Calculations on the copper aluminum nickel oxide Cu₃AlNi₂O₆ (space group No. 12) with r²SCAN yield a density of states within about 0.4 eV of the Fermi energy of 0.371 states/eV per atom, a spin polarization P close to the Fermi level of 83.19 %, a frequency of the highest optical mode at Γ in the computed cell of 699.6 cm⁻¹, a largest on-site spin moment of 1.146 μB and an E_mix (ref. CuNiO₂ and CuAlO₂, both R3̄m) of -0.564 meV atom⁻¹.
Calculations on PtAlGe (space group F-43m) with r2SCAN+SOC (remark: doubtful) yield a density of states within about 0.4 eV of the Fermi energy of 0.379 states/eV per atom.
Calculations on the Ag-In-Sn compound Ag₁₀InSn (space group No. 12) (+3% biaxial strain in the (001) plane) with r2SCAN+SOC yield a density of states within about 0.4 eV of the Fermi energy of 0.257 states/eV per atom.
With PBEsol, we obtain for PdTe₂Se₃ (space group No. 6) a density of states within about 0.4 eV of the Fermi energy of 0.386 states/eV per atom, a Voigt–Reuss–Hill shear modulus of 21.34 GPa, an E_VRH of 55.65 GPa, a frequency of the highest optical mode at Γ in the computed cell of 212.3 cm⁻¹, an isotropic Poisson ratio (VRH) of 0.304 and a polycrystalline P-wave velocity of 3.321 km/s.
Calculations on the Mg-Hf-Zr-Pd compound Mg₃Hf₂ZrPd₆ (space group No. 71) with rev-vdW-DF2 yield a density of states within about 0.4 eV of the Fermi energy of 0.617 states/eV per atom.
Calculations on Ti5MoAl2C4 (space group P3m1) with r2SCAN+SOC yield a density of states within about 0.4 eV of the Fermi energy of 0.316 states/eV per atom.
Calculations on Mg₄Mn₄SiGe₃ (space group No. 107) with r²SCAN yield a density of states within about 0.4 eV of the Fermi energy of 0.484 states/eV per atom, a spin polarization P close to the Fermi level of -11.41 %, a frequency of the highest optical mode at Γ in the computed cell of 309.7 cm⁻¹, a largest on-site spin moment of 3.536 μB and an E_mix (ref. MgMnSi and MgMnGe, both P4/nmm) of 3.438 meV atom⁻¹.
With HSE12s+SOC, we obtain for Cu₂GeSTe₂ (space group No. 8) a density of states within about 0.4 eV of the Fermi energy of 0.161 states/eV per atom.
Calculations on the Fe-Ni compound FeNi₅ (space group No. 10) with r2SCAN+rVV10 yield a density of states within about 0.4 eV of the Fermi energy of 0.750 states/eV per atom, a spin polarization P close to the Fermi level of -64.44 % and a largest on-site spin moment of 3.151 μB.
With PBEsol, we obtain for TiTeH₂ (space group No. 8) a density of states within about 0.4 eV of the Fermi energy of 0.282 states/eV per atom and a frequency of the highest optical mode at Γ in the computed cell of 1192 cm⁻¹.
Calculations on the titanium vanadium aluminum carbide Ti₅VAl₂C₄ (space group No. 156) with LDA yield a density of states within about 0.4 eV of the Fermi energy of 0.377 states/eV per atom.
With WC, we obtain for the Pd-Pt-Ag-Ga compound PdPtAgGa (space group No. 139) a density of states within about 0.4 eV of the Fermi energy of 0.274 states/eV per atom.
With PBEsol, we obtain for the titanium tungsten nitride TiW₂N₃ (space group No. 186) (on the lattice of TiNb2N3) a density of states within about 0.4 eV of the Fermi energy of 0.505 states/eV per atom.
Calculations on the Ti-Mo-Ni-Pt compound Ti₈Mo₂NiPt (space group No. 139) with r2SCAN+rVV10 yield a density of states within about 0.4 eV of the Fermi energy of 1.241 states/eV per atom.
Calculations on the Ca-Cu-In compound CaCu₂In (space group No. 51) with LDA yield a density of states within about 0.4 eV of the Fermi energy of 0.434 states/eV per atom.
With HSE06, we obtain for TaNb₃B₂C₂ (space group No. 8) a density of states within about 0.4 eV of the Fermi energy of 0.297 states/eV per atom and a frequency of the highest optical mode at Γ in the computed cell of 667.0 cm⁻¹.
Calculations on InAlBSb₃ (space group No. 8) with BLYP yield a density of states within about 0.4 eV of the Fermi energy of 0.101 states/eV per atom.
Calculations on the titanium niobium carbide Ti₃NbC (space group No. 221) with HSE06 yield a density of states within about 0.4 eV of the Fermi energy of 0.809 states/eV per atom and a frequency of the highest optical mode at Γ in the computed cell of 607.8 cm⁻¹.
Calculations on MoWReS₅Te (space group No. 8) with LAK yield a density of states within about 0.4 eV of the Fermi energy of 0.302 states/eV per atom.
Calculations on Zr8Pt2AgAu (space group I4/mmm) (-1.6% biaxial strain in the (100) plane) with HSE06 yield a density of states within about 0.4 eV of the Fermi energy of 0.456 states/eV per atom, a total energy per atom referenced to zero strain of 6.315 meV atom⁻¹ and an average of the two in-plane principal stresses (tension taken as positive) of -3.076 GPa.
With HSE06, we obtain for the Hf-Ta-Al compound Hf₃TaAl₂ (space group No. 164) a density of states within about 0.4 eV of the Fermi energy of 0.641 states/eV per atom.
Calculations on CaCo₂SiSb (space group No. 42) with SCAN+rVV10 yield a density of states within about 0.4 eV of the Fermi energy of 0.552 states/eV per atom.
With PBEsol, we obtain for the copper lead arsenide CuPb₂As₃ (space group No. 9) (+3% biaxial strain in the (010) plane, other dimensions held) a density of states within about 0.4 eV of the Fermi energy of 0.302 states/eV per atom, a total energy per atom referenced to zero strain of 17.92 meV atom⁻¹ and an average of the two in-plane principal stresses (tension taken as positive) of 3.263 GPa.
With PBEsol, we obtain for the titanium niobium tantalum nitride Ti₂NbTa₃N₆ (space group No. 146) (on the lattice of Ti2NbMo3N6) a density of states within about 0.4 eV of the Fermi energy of 0.362 states/eV per atom.
Calculations on V4Fe3W (space group Im-3m) with r²SCAN (remark: doubtful) yield a density of states within about 0.4 eV of the Fermi energy of 0.726 states/eV per atom, a spin polarization P close to the Fermi level of 25.67 %, a frequency of the highest optical mode at Γ in the computed cell of 308.4 cm⁻¹, a largest on-site spin moment of 2.515 μB and an E_mix (ref. VW and VFe, both Pm3̄m) of 23.32 meV atom⁻¹.
Calculations on the lanthanum yttrium iron carbide LaY₃Fe₄C₄ (space group No. 107) with optB86b-vdW+U yield a density of states within about 0.4 eV of the Fermi energy of 0.861 states/eV per atom.
Calculations on the Mg-Au-Al-Ga compound Mg₄Au₄Al₃Ga (space group No. 215) with TM yield a density of states within about 0.4 eV of the Fermi energy of 0.382 states/eV per atom.
With PBEsol, we obtain for the yttrium aluminum oxide Y₃AlO (space group No. 221) a density of states within about 0.4 eV of the Fermi energy of 0.567 states/eV per atom.
Calculations on the Nb-Co-Rh compound Nb₁₀CoRh (space group No. 12) with v2-sregTM yield a density of states within about 0.4 eV of the Fermi energy of 0.910 states/eV per atom.
With vdW-DF-cx, we obtain for the tantalum phosphide Ta₃P₅ (space group No. 63) (+3% biaxial strain in the (010) plane, other dimensions held) a density of states within about 0.4 eV of the Fermi energy of 0.506 states/eV per atom.
With r²SCAN, we obtain for CrAu5 (space group C2/m) (remark: not the ground state) a density of states within about 0.4 eV of the Fermi energy of 0.365 states/eV per atom, a spin polarization P close to the Fermi level of 23.97 % and a largest on-site spin moment of 4.006 μB.
Calculations on the Cu-In-Au-Sn compound Cu₄In₃AuSn₄ (space group No. 121) with PBEsol (remark: doubtful) yield a density of states within about 0.4 eV of the Fermi energy of 0.372 states/eV per atom and an E_mix (ref. CuInSn and CuAuSn, both P42/mmc) of -0.407 meV atom⁻¹.